We ran r2SCAN on an In atom (with a share of the trapped electrons; neighbours O at 2.03, 2.18 and 2.26 Å; nearest metal In at 2.77 Å; 2.91 Å from the defect) at interstitial H (charge -1; as a hydroxyl; nearest metals In at 2.7 Å, In at 2.8 Å, In at 2.9 Å, In at 3.2 Å and In at 3.7 Å) in amorphous In2O3 (remark: not checked against measurements; a learned potential made the glass; metals trap two of the electrons, and in HSE06 such forms are almost never as stable as charge +1; without the cell's charged background, about 0.2 eV higher per unit of positive charge; with the core hole its sign may differ) and found that its In 1s binding energy shift in the initial-state approximation, relative to the In mean in the pristine film is 0.77 eV and its initial-state indium 1s core-electron binding energy minus that of the same atom without the defect is 0.54 eV.
When an In atom (neighbours O at 2.07, 2.13, 2.18 and 2.19 Å; H at 1.86 Å; nearest metal In at 3.18 Å; 1.86 Å from the defect) at an O vacancy holding two H (charge +2; as one H on metal and a hydroxyl; the missing O was bonded to 3 In; nearest metals In at 2.0 Å, In at 2.1 Å, In at 2.3 Å, Zn at 3.4 Å and In at 3.6 Å) in amorphous indium zinc oxide with an atomic In:Zn ratio of 5:1 is calculated with r2SCAN (remark: not checked against measurements; a learned potential made the glass; without the cell's charged background, about 0.2 eV higher per unit of positive charge; with the core hole its sign may differ), the In 1s binding energy shift in the initial-state approximation, relative to the In mean in the pristine film is 0.72 eV and the initial-state indium 1s core-electron binding energy minus that of the same atom without the defect is 0.57 eV.
We ran r2SCAN on an In atom (with a share of the trapped electrons; neighbours O at 2.07, 2.20, 2.23, 2.35 and 2.40 Å; nearest metal Zn at 3.02 Å; 1.93 Å from the defect) at an O vacancy (charge 0; the missing O was bonded to 2 In, 1 Ga and 1 Zn; nearest metals Ga at 1.6 Å, In at 1.9 Å, Zn at 2.3 Å, In at 2.7 Å and Ga at 3.0 Å) in amorphous InGaZnO_x (In/Ga/Zn molar ratio 1/1/2) (remark: not checked against measurements; a learned potential made the glass; includes a lasting rearrangement of the glass; with the core hole its sign may differ) and found that its In 1s binding energy shift in the initial-state approximation, relative to the In mean in the pristine film is 0.26 eV and its initial-state indium 1s core-electron binding energy minus that of the same atom without the defect is 0.38 eV.
We ran r2SCAN on an In atom (bonded to 6 O; to 5 O without the defect; 3.50 Å from the defect) at interstitial H (charge -1; as a hydroxyl; nearest metals Zn at 2.4 Å, Zn at 2.6 Å, Zn at 2.7 Å, Zn at 2.9 Å and Zn at 3.0 Å) in amorphous indium zinc oxide with an atomic In:Zn ratio of 1:5 (remark: not checked against measurements; a learned potential made the glass; it may ionize in a larger cell; metals trap two of the electrons, and in HSE06 such forms are almost never as stable as charge +1; without the cell's charged background, about 0.2 eV higher per unit of positive charge; with the core hole its sign may differ) and found that its In 1s binding energy shift in the initial-state approximation, relative to the In mean in the pristine film is -0.29 eV and its initial-state indium 1s core-electron binding energy minus that of the same atom without the defect is -0.36 eV.
We ran r2SCAN on an In atom (bonded to 6 O; 3.31 Å from the defect) at an O vacancy (charge +2; the missing O was bonded to 2 In and 2 Zn; nearest metals In at 2.1 Å, Zn at 2.4 Å, In at 2.5 Å, Zn at 2.7 Å and Zn at 2.9 Å) in amorphous InGaZnO_x (In/Ga/Zn molar ratio 5/1/3) (remark: not checked against measurements; a learned potential made the glass; includes a lasting rearrangement of the glass; without the cell's charged background, about 0.2 eV higher per unit of positive charge; with the core hole its sign may differ) and found that its In 1s binding energy shift in the initial-state approximation, relative to the In mean in the pristine film is 0.21 eV and its initial-state indium 1s core-electron binding energy minus that of the same atom without the defect is 0.05 eV.
When an In atom (bonded to 6 O; 3.06 Å from the defect) at interstitial H (charge +1; as a hydroxyl; nearest metals Ga at 2.4 Å, In at 2.6 Å, In at 2.7 Å, In at 2.8 Å and In at 3.1 Å) in amorphous indium gallium oxide with an atomic In:Ga ratio of 3:1 is calculated with r2SCAN (remark: not checked against measurements; a learned potential made the glass; without the cell's charged background, about 0.2 eV higher per unit of positive charge; with the core hole its sign may differ), the In 1s binding energy shift in the initial-state approximation, relative to the In mean in the pristine film is -0.34 eV and the initial-state indium 1s core-electron binding energy minus that of the same atom without the defect is 0.06 eV.
When an In atom (bonded to 5 O; 3.26 Å from the defect) at interstitial H (charge -1; as a hydroxyl; nearest metals Zn at 2.4 Å, Ga at 2.4 Å, In at 2.6 Å, In at 2.8 Å and Zn at 3.0 Å) in amorphous InGaZnO_x (In/Ga/Zn molar ratio 2/1/3) is calculated with r2SCAN (remark: not checked against measurements; a learned potential made the glass; metals trap two of the electrons, and in HSE06 such forms are almost never as stable as charge +1; without the cell's charged background, about 0.2 eV higher per unit of positive charge; with the core hole its sign may differ), the In 1s binding energy shift in the initial-state approximation, relative to the In mean in the pristine film is 0.27 eV and the initial-state indium 1s core-electron binding energy minus that of the same atom without the defect is 0.22 eV.
When an In atom (bonded to 6 O; to 5 O without the defect; 3.54 Å from the defect) at an O vacancy (charge 0; the missing O was bonded to 2 In, 1 Ga and 1 Zn; nearest metals Zn at 1.6 Å, Ga at 1.7 Å, In at 2.4 Å, In at 2.6 Å and In at 3.5 Å) in amorphous In-Ga-Zn oxide (In:Ga:Zn = 2:3:1) is calculated with r2SCAN (remark: not checked against measurements; a learned potential made the glass; with the core hole its sign may differ), the In 1s binding energy shift in the initial-state approximation, relative to the In mean in the pristine film is 0.24 eV and the initial-state indium 1s core-electron binding energy minus that of the same atom without the defect is 0.06 eV.